Task: estimate the r²SCAN result for Y₅In₂Ga (Pbam, no. 55).
Answer: Ga quadrupolar coupling constant CQ (absolute value) 21.8 MHz and maximum gallium nuclear quadrupole resonance (NQR) frequency 11.4 MHz

Task: estimate the r²SCAN result for Ba₃SrRhO₆ (R3̄c, no. 167).
Answer: Sr quadrupolar coupling constant CQ (absolute value) 135 MHz, maximum strontium nuclear quadrupole resonance (NQR) frequency 22.4 MHz, electric field gradient Vzz at Rh -17.1 ×10²¹ V/m², (Vxx − Vyy)/Vzz at the Rh site 0.23, electric field gradient Vzz at O 10.0 ×10²¹ V/m² and (Vxx − Vyy)/Vzz at the O site 0.12

Q: What does r²SCAN give for RbInMo2O8 (P-3m1)?
A: The In quadrupolar coupling constant CQ (absolute value) is 39.8 MHz, the maximum indium nuclear quadrupole resonance (NQR) frequency is 6.63 MHz, the electric field gradient Vzz at Mo is 1.64 ×10²¹ V/m², the (Vxx − Vyy)/Vzz at the Mo site is 0.00, the Mo quadrupolar coupling constant CQ (absolute value) is 0.874 MHz and the maximum molybdenum nuclear quadrupole resonance (NQR) frequency is 0.262 MHz.

Task: estimate the r²SCAN+U result for KPuO(AsO4) (C2/c).
Answer: As quadrupolar coupling constant CQ (absolute value) 8.13 MHz and maximum arsenic nuclear quadrupole resonance (NQR) frequency 4.25 MHz

Task: estimate the r²SCAN result for Hf₄CuN₂ (Cmcm, no. 63).
Answer: N quadrupolar coupling constant CQ (absolute value) 0.242 MHz and maximum nitrogen nuclear quadrupole resonance (NQR) frequency 0.238 MHz

Task: estimate the r²SCAN result for Th(AsO₄)Br (C2/m, no. 12).
Answer: As quadrupolar coupling constant CQ (absolute value) 45.6 MHz, maximum arsenic nuclear quadrupole resonance (NQR) frequency 23.5 MHz, electric field gradient Vzz at Br 10.0 ×10²¹ V/m², (Vxx − Vyy)/Vzz at the Br site 0.54, Br quadrupolar coupling constant CQ (absolute value) 74.7 MHz and maximum bromine nuclear quadrupole resonance (NQR) frequency 39.1 MHz

Task: estimate the r²SCAN+rVV10 result for HfV₂Se₆ (C2/m, no. 12).
Answer: V quadrupolar coupling constant CQ (absolute value) 4.42 MHz and maximum vanadium nuclear quadrupole resonance (NQR) frequency 0.934 MHz

Q: What does r²SCAN give for HfTiAs₂ (P6₃mc, no. 186)?
A: The Ti quadrupolar coupling constant CQ (absolute value) is 11.8 MHz and the maximum titanium nuclear quadrupole resonance (NQR) frequency is 2.54 MHz.